Calculated properties

Task: estimate the r2SCAN+rVV10 result for the reaction O-H* + MoCl5 → O-MoCl4* + HCl at a full inhibitor layer of phenol (bound by phenol + OH* → C6H5O* + H2O; 4.1 per nm²), less one molecule per cell, on OH-terminated amorphous SiO₂ (4.1 OH nm⁻²) (1.45 nm² of surface per supercell) (remark: not checked against measurements; one patch of a glass that a learned potential made; the slab has a lower form).
Answer: transition-state energy (relative to the separated reactants) 1.58 eV, activation barrier (from the adsorbed state) 2.31 eV, shift of the transition-state energy by the inhibitor (inhibited less uninhibited surface, each at its best site) 1.99 eV, reaction energy (from the separated reactants to the adsorbed products) 1.25 eV and reaction energy (from the separated reactants to the separated products) 1.05 eV

Q: What does transition-state theory on rev-vdW-DF2//r2SCAN+rVV10 give for (1,3-cyclohexadiene)(p-cymene)ruthenium adsorbed on a full inhibitor layer of acetylacetone (enol) (bound by Hacac → C5H7O2* + ½ H2; 3.4 per nm²), less one molecule per cell, on clean (100) surface of TiN (in-plane cell area 1.78 nm², pressure of the gas 10 Pa) (remark: not checked against measurements; its electronic state is in doubt; with estimated vibrations)?
A: The log10 of the equilibrium fractional coverage by the intact molecule, ignoring reactions (250 °C) is -10.8.

Q: What does transition-state theory on r2SCAN+rVV10 give for the reaction [C6H4N3]* + Ru(tmm)(CO)3 → [C6H4N3]Ru(tmm)(CO)2* + CO (Ru(tmm)(CO)3 = tricarbonyl(trimethylenemethane)ruthenium) at a full inhibitor layer of benzotriazole (bound by benzotriazole → C6H4N3* + ½ H2; 4.7 per nm²) on bare Cu(111) (1.48 nm² cell, gas at 10 Pa) (remark: not checked against measurements; from a constrained structure, not a true saddle; with estimated vibrations)?
A: The log10 of the prefactor of the reaction from the adsorbed state in s⁻¹ (250 °C) is 12.6 and the log10 of the rate constant of the reaction from the adsorbed state in s⁻¹ (250 °C) is -29.5.

Task: estimate the transition-state theory on r2SCAN+rVV10 result for the reaction O-H* + HfCl4 → O-HfCl3* + HCl at a full inhibitor layer of p-toluidine (bound by toluidine + OH* → C7H8N* + H2O; 4.2 per nm²) on OH-terminated amorphous HfO₂ (6.7 OH nm⁻²) (in-plane cell area 1.19 nm², pressure of the gas 10 Pa) (remark: not checked against measurements; an unconfirmed saddle; one patch of a glass that a learned potential made; other bonds change too; with estimated vibrations).
Answer: log10 of the net rate per site in s⁻¹, ignoring competing reactions (150 °C) -17.0, log10 of the net rate per site in s⁻¹, ignoring competing reactions (250 °C) -14.0 and log10 of the net rate per site in s⁻¹, ignoring competing reactions (350 °C) -11.9

Q: What does rev-vdW-DF2//r2SCAN+rVV10 give for the reaction MoO2Cl2 → MoOCl2(H)* + O* (in which the surface's Si-Ge bond parts, with what it took from the surface in brackets) at a full inhibitor layer of (dimethylamino)trimethylsilane (bound by SiMe3(NMe2) + H* → SiC3H9* + C2H7N; 3.3 per nm²), less one molecule per cell, on Si₀.₅Ge₀.₅(100) with OH on each dimer's Si and H on its Ge, on alternate sides of the row (1.22 nm² of surface per supercell) (remark: not checked against measurements; a structure isn't fully relaxed; from a constrained structure, not a true saddle; one random arrangement of the alloy)?
A: The transition-state energy (relative to the separated reactants) is 0.67 eV, the activation barrier (from the adsorbed state) is 1.32 eV and the shift of the transition-state energy by the inhibitor (inhibited less uninhibited surface, each at its best site) is 0.66 eV.

Task: estimate the r2SCAN+rVV10 result for the reaction O-H* + Mo(PhEt)2 → O-Mo(PhEt)(PhEt·H)* (Mo(PhEt)2 = bis(ethylbenzene)molybdenum) on β-Si₃N₄(0001) with surface group densities of 6.0 nm⁻² (OH) and 6.0 nm⁻² (NH) (1.50 nm² of surface per supercell) (remark: the slab has a lower form).
Answer: length of the new H-C bond in the product 1.09 Å and length of the new Mo-O bond in the product 2.28 Å

Task: estimate the rev-vdW-DF2//r2SCAN+rVV10 result for the reaction [C4H9O3P]H* + HfCl4 → [C4H9O3P]HfCl3* + HCl at a full inhibitor layer of butylphosphonic acid (bound by BuPO3H2 + OH* → PC4H10O3* + H2O; 1.4 per nm²), less one molecule per cell, on amorphous WO3 with 4.1 OH per nm² (a model of tungsten's native oxide) (1.46 nm² cell) (remark: not checked against measurements; one patch of a glass that a learned potential made).
Answer: transition-state energy (relative to the separated reactants) -0.63 eV, activation barrier (from the adsorbed state) 0.29 eV, reaction energy (from the separated reactants to the adsorbed products) -0.79 eV and reaction energy (from the separated reactants to the separated products) -0.48 eV

Q: What does transition-state theory on ωB97M-V//r2SCAN+rVV10 give for the reaction MoF6 → MoF5* + F* on GaN(0001) with 0.75 ML OH + 0.25 ML H₂O on the surface Ga atoms (in-plane cell area 1.05 nm², pressure of the gas 10 Pa) (remark: r2SCAN+rVV10 missed its lab check on sticking probabilities; includes a surface proton's move; other bonds change too; the polar slab has an unscreened field; the saddle may be that of another motion; the slab has a lower form; with estimated vibrations)?
A: The log10 of the rate constant of the reaction from the adsorbed state in s⁻¹ (250 °C) is 1.1.

Task: estimate the transition-state theory on HSE06-D3(BJ)//r2SCAN+rVV10 result for the reaction [C6H6N]* + InMe3 → Me* + [C6H6N]InMe2 (InMe3 = trimethylindium) at a full inhibitor layer of aniline (bound by aniline + OH* → C6H6N* + H2O; 4.5 per nm²) on amorphous Al2O3 with 7.2 OH per nm² (1.11 nm² cell, gas at 10 Pa) (remark: not checked against measurements; one patch of a glass that a learned potential made; the slab has a lower form; with estimated vibrations).
Answer: log10 of the net rate per site in s⁻¹, ignoring competing reactions (150 °C) -23.9, log10 of the net rate per site in s⁻¹, ignoring competing reactions (250 °C) -19.9 and log10 of the net rate per site in s⁻¹, ignoring competing reactions (350 °C) -17.2

Q: What does transition-state theory on optB88-vdW//r2SCAN+rVV10 give for the reaction Ru(tmm)(CO)3 → C7H5O3Ru* + H* (by C-H scission; Ru(tmm)(CO)3 = tricarbonyl(trimethylenemethane)ruthenium) at a full inhibitor layer of butanethiol (bound by BuSH → C4H9S* + ½ H2; 6.1 per nm²), less one molecule per cell, on pristine W(110) (in-plane cell area 1.48 nm², pressure of the gas 10 Pa) (remark: not checked against measurements; the reference layer relaxed to a lower form; with estimated vibrations)?
A: The Arrhenius activation energy of the reaction from the adsorbed state (250 °C) is 1.71 eV, the log10 of the rate constant of the reaction from the adsorbed state in s⁻¹ (250 °C) is -6.2, the log10 of the reverse rate constant in s⁻¹ (250 °C) is 2.6 and the log10 of the reaction probability per collision (250 °C) is -17.7.

Task: estimate the r2SCAN+rVV10 result for the reaction Ru(dmpd)* + H2 → RuH(dmpd)* + H* (with that H on an atom that held the fragment) on amorphous Ta₂O₅ at an OH density of 4.7 per nm² on which Ru(dmpd)2 has reacted with a surface O-H* to give O-Ru(dmpd)* and Hdmpd (1.27 nm² of surface per supercell) (remark: an unconfirmed saddle; one patch of a glass that a learned potential made; the precursor's own reaction is doubtful; the slab has a lower form).
Answer: Bader charge of the reacting O atom at the transition state -1.18 e and Bader charge of the reacting Ru atom at the transition state 0.85 e

Task: estimate the r2SCAN+rVV10 result for the reaction O-[C4H12NSi]* + Hf(NMe2)4 → O-Hf(NMe2)3* + [C4H12NSi]NMe2 (Hf(NMe2)4 = tetrakis(dimethylamido)hafnium) at a full inhibitor layer of bis(dimethylamino)dimethylsilane (bound by SiMe2(NMe2)2 + H* → SiC4H12N* + C2H7N; 1.9 per nm²) on model Ru native oxide: disordered RuO₂ overlayer on Ru(0001), 3.8 OH per nm² (1.57 nm² of surface per supercell) (remark: not checked against measurements; one patch of a glass that a learned potential made).
Answer: reaction energy (from the separated reactants to the adsorbed products) -0.76 eV and reaction energy (from the separated reactants to the separated products) -1.50 eV